DFT results

* MgI2 [R-3m], +3% biaxial strain in the (0001) plane, other dimensions held: r2SCAN+rVV10 strain energy per atom 11.40 meV/atom, half-trace of the in-plane stress tensor (compression negative) 1.682 GPa
* Cd4Zn4STe7 [Cm], +2% biaxial strain in the (100) plane: PBE strain energy per atom 4.508 meV/atom, half-trace of the in-plane stress tensor (compression negative) 1.132 GPa
* GeScSbSe4 [I-4m2], +1.2% uniaxial strain along [001]: PET-OMat-S (machine-learned potential) strain energy per atom 1.221 meV/atom, uniaxial stress σ (positive in tension) 1.274 GPa
* cubic Mg3CTe [No. 221], +2.4% (001) biaxial strain: SevenNet-l3i5 (machine-learned potential) strain energy per atom 10.02 meV/atom, half-trace of the in-plane stress tensor (compression negative) 3.558 GPa
* Bi2InSbTe6, 2D sheet, biaxially strained in plane by +2%: PET-OMat-S (machine-learned potential) strain energy per atom 5.057 meV/atom, mean normal membrane stress (tension positive) 1.157 N/m
* InS, sheet, +4.5% uniaxial strain along a shortest lattice vector: PET-OMAD-S (machine-learned potential) strain energy per atom 9.068 meV/atom, uniaxial stress (tension positive) 1.986 N/m
* Rb2AgInCl6 double perovskite, -1.5% (001) biaxial strain: r2SCAN strain energy per atom 2.746 meV/atom, half-trace of the in-plane stress tensor (compression negative) -0.983 GPa
* alpha-PbO2-type MgH2, +2% (001) biaxial strain: SevenNet-l3i5 (machine-learned potential) strain energy per atom 2.083 meV/atom, half-trace of the in-plane stress tensor (compression negative) 1.621 GPa